First-principles data

When a Zn atom (neighbours O at 1.93, 1.99 and 2.06 Å; nearest metal Ga at 2.86 Å; 2.28 Å from the defect) with the most spin in its sphere at an O vacancy holding one H (charge 0; as H on metal; the missing O was bonded to 2 Ga and 1 Zn; nearest metals Ga at 1.7 Å, Ga at 1.9 Å, Zn at 2.3 Å, Zn at 3.0 Å and Zn at 3.3 Å) in amorphous Ga-Zn oxide (Ga:Zn = 1:1) is calculated with HSE06 on r2SCAN geometries (remark: not checked against measurements; a learned potential made the glass; it may ionize in a larger cell; the isotropic part lacks core polarization; this form is never the stable one in HSE06), the isotropic ⁶⁷Zn hyperfine coupling is 357 MHz, the principal ⁶⁷Zn hyperfine value (smallest in size) is 346 MHz, the principal ⁶⁷Zn hyperfine value (middle in size) is 347 MHz and the principal ⁶⁷Zn hyperfine value (largest in size) is 377 MHz.